Calculated properties

formula	space group	system	functional	surface energy γ [J/m^2]
Sc3Li2NaN3Cl3	Cm	(0 1 0) surface, 10.0 Å thin film	r²SCAN	1.16